Computed values

When cubic HfVZn4 (F-43m) is calculated with DFT (r2SCAN), the states at the Fermi level is 0.35 per eV per atom.